Computed values

Task: estimate the r²SCAN result for In3Ir2Ba in Cmcm.
Answer: Im ε_inter at ħω = 3 eV 7.2 and Im ε_inter at ħω = 5 eV 7.8

Task: estimate the r²SCAN result for NbMnFeSi in F-43m.
Answer: heat of formation -0.27 eV/atom

Q: What does HSE06 give for Mg30CoFeO32 in P4/mmm?
A: The calculated band gap is 3.25 eV.

Q: What does r²SCAN give for RaSrZrSnO6 in F-43m?
A: The ⟨V_Bader⟩(Ra) is 23.8 Å3, the ⟨V_Bader⟩(Sr) is 17.6 Å3, the ⟨V_Bader⟩(Zr) is 9.8 Å3, the ⟨V_Bader⟩(Sn) is 9.6 Å3 and the ⟨V_Bader⟩(O) is 13.8 Å3.

Task: estimate the r²SCAN result for Au3LaGe in Cm.
Answer: 450 nm reflectance 49 %, 550 nm reflectance 58 %, 633 nm reflectance 64 % and 650 nm reflectance 66 %

Q: What does r²SCAN with spin–orbit coupling give for In2RaO4 in P21/m?
A: The valence-band spin splitting Δv is 0.00 meV, the k-linear spin-splitting coefficient of the valence band is 0.00 eV Å, the energy separation of the spin-split conduction bands is 0.00 meV and the CB spin-splitting coefficient α is 0.00 eV Å.

Task: estimate the r²SCAN result for PdCo2K2Se4 in Fmmm.
Answer: heat of formation -0.69 eV/atom

Task: estimate the r²SCAN result for Pd4HfMg2Sc in R-3m.
Answer: Vzz at the Sc nucleus -0.02 ×10²¹ V/m², Vzz at the Mg nucleus -0.03 ×10²¹ V/m², Vzz at the Hf nucleus 1.15 ×10²¹ V/m², asymmetry parameter of the electric field gradient at Hf 0.00, modulus of the hafnium nuclear quadrupole coupling e²Qq/h 93.5 MHz and frequency of the uppermost Hf NQR line 20.0 MHz